Simulation summary

rev-vdW-DF2 predicts that hexagonal B2 N1 P1 (space group P-6m2) has a formation energy of 0.11 eV/atom.